DFT results

| compound | symmetry | system | functional | remark | result |
|---|---|---|---|---|---|
| CsTlP2S6 | Imm2 | - | DFT (PBE) | doubtful | mh* (harmonic average over directions) 1.309 m₀ |
| W2MoSi6 | Fmmm | niobium substitutional on tungsten, 1 out of 6 | optB88-vdW | doubtful: it includes the strain energy of another functional's geometry | energy of substitution -0.36 eV |
| Na4Li2CdCl8 | I4/mmm | - | DFT-LDA | doubtful: it includes the strain energy of another functional's geometry | E_mix (ref. Na6CdCl8 and Li6CdCl8, both Fm-3m) 21.71 meV atom⁻¹ |
| Sc3PbC | P4/mmm | N substituting for C, under -1.5% of biaxial strain in the (001) plane (on the ordered crystal's own axes), 25% N | r2SCAN+rVV10 | - | density of states within about 0.4 eV of the Fermi energy 0.491 states/eV per atom |
| ordered In0.5Al0.5Sb | P-4m2 | germanium substitutional on antimony, 1 out of 16 | DFT (PBEsol) | - | length of lattice vector a 4.438 Å; lattice constant c 6.366 Å; mean dopant–neighbour distance over the 4 closest atoms 2.551 Å; volume change per atom -1.370 % |
| Al3Ga2P3As2 | Cm | - | DFT (PBE) | - | heat of formation -0.50 eV per atom |
| BaSr4Ta2Nb2O15 | P3m1 | - | r2SCAN meta-GGA | - | V/N 13.6 A^3/atom |
| ordered PdTe0.5S1.5 | Pc | - | DFT (PBEsol) | - | mean separation ⟨d⟩ between tellurium and its 3 closest neighbors 2.530 Å |
| HfTi2TaSi8 | Pm | vanadium substitutional on titanium (site 2 of 2), 1 out of 4 | r2SCAN meta-GGA | - | length of lattice vector a 7.110 Å; unit-cell parameter b 3.586 Å; lattice constant c 7.152 Å; mean dopant–neighbour distance over the 10 closest atoms 2.659 Å; volume change per atom -0.922 % |
| ordered Sn0.5Ge0.5O2 | P21212 | (010) face, t_film = 7.7 Å | HSE06@PBE | - | electron affinity χ 5.92 eV |
| trirutile MgTa2O6 | - | (001) face, t_film = 18.4 Å | HSE06@PBE | - | electron affinity χ 4.06 eV |
| Mg6O5S | P2/m | neutral magnesium vacancy (site 2 of 4), 24-atom simulation cell, with respect to the elemental phases | rVV10 | doubtful: it includes the strain energy of another functional's geometry | ΔEf 5.54 eV |